Simulation summary

formula & symmetry & system & functional & remark & result \\
\hline
Co at the [1-100](11-21) STGB in hcp Ru (tilt axis [1-100], boundary plane (11-21)) & - & one solute atom per 0.84 nm² & PBEsol & only its sign in r2SCAN was checked against measurements & Rice-Wang change in work of separation per solute atom, solute at its most stable site on either fracture surface (negative if embrittling) -0.29 eV \\
H-capped silicon (100)-(2×1) surface, one H on each atom of the dimers & - & reaction Si-H* + SiCl4 → Si-SiCl3* + HCl, 1.18 nm² cell & r2SCAN+rVV10 & this method missed its lab check on barriers; other bonds change too & E$_{TS}$ − E$_{IS}$, with the adsorbed state as initial state (IS) 2.02 eV; apparent barrier (transition state vs. separated reactants) 1.72 eV; largest E$_a$ from a path minimum 2.07 eV \\
zinc-blende Ge$_{0.5}$Si$_{0.5}$ & No. 216 & Re-for-Ge substitution (Re$_{\mathrm{Ge}}$), ordered model, charge -1, no free-carrier scattering, 1e20 defects/cm³ & r2SCAN + T-matrix and Boltzmann transport & this method missed its lab check on dopants that give free carriers; the real, disordered material conducts heat much less well & mean defect-induced phonon scattering rate at 0.5 THz 0.031 ns⁻¹; mean defect-induced phonon scattering rate at 1 THz 0.57 ns⁻¹; mean defect-induced phonon scattering rate at 1.5 THz 4.1 ns⁻¹; mean defect-induced phonon scattering rate at 2 THz 34 ns⁻¹; mean defect-induced phonon scattering rate at 3 THz 78 ns⁻¹; mean defect-induced phonon scattering rate at 4 THz 42 ns⁻¹ \\
GaAs & F-43m & Bi on As's site at the coherent twin boundary on (111), a rotation twin, charge 0 & r2SCAN (VASP) & not checked against measurements; no larger than its uncertainty & change in the fault energy per 1% of sites (of the As sites, estimated for a dilute random solution) 0.0 mJ/m² \\
amorphous InGaO_x (In/Ga = 1/2) & - & O atom (bonded to 2 In and 2 Ga at 1.97 to 2.28 Å), defect-free, quenched sample 1 & HSE06 on r2SCAN geometries & such values missed their lab check; a learned potential made the glass & ¹⁷O C_Q 1.60 MHz \\
wurtzite AlN with In on 4.17% of the cation sites and Gd on 4.17% of the cation sites & - & stress-free, one quasi-random Al44In2Gd2N48 cell & LDA & the same calculation in HSE06 missed its lab check; 4f levels left out & theoretical band-gap energy (counting any defect levels) 3.6 eV \\
Al$_2$Cu & No. 140 & randomly distributed Cu_Al substitutional defects, 6.2 per 100 lattice sites, or 9% of the Al sites & r2SCAN on PBEsol geometries & - & density of states at the Fermi level 0.35 states/(eV atom) \\
α-quartz O$_2$Si & - & As-for-Si substitution adjacent to H at an interstitial site (As$_{\mathrm{Si}}$–H$_{\mathrm{i}}$), charge +1, spin 1/2, about C1 symmetry, nucleus: O with 1 Si at 1.65 Å and 1 As at 1.72 Å, 1.72 Å from the atom with the most spin & HSE06 & this charge is never the stable one & isotropic ¹⁷O HFCC -46.6 MHz; ¹⁷O axial hyperfine parameter b with A∥ = a + 2b -7.92 MHz; e²qQ/h for ¹⁷O -8.35 MHz; asymmetry of the EFG tensor 0.25; net unpaired spin inside the atomic Voronoi polyhedron 0.041 electrons; s-orbital spin population in the atom's PAW sphere 0.005 electrons \\